Calculated properties

compound; symmetry; system; theory; remark; result
gallium aluminum antimonide GaAl7Sb8; P3m1; Ti substituting for Al (site 3 of 7), sublattice concentration 1/21; HSE06; doubtful: it includes the strain energy of another functional's geometry; substitution energy 1.11 eV
Al2Ga3N2P3; I-4m2; -; PBEsol; -; volume 16.0 Å³/atom
La-Cu-Zn compound LaCu2Zn2; I4/mmm; neutral Cu self-interstitial, 25 atoms per supercell; r2SCAN; -; largest shift of a host atom 0.858 Å
silver aluminum gallium telluride Ag4AlGa3Te8; Cm; -; r2SCAN; -; energy of formation -0.30 eV/atom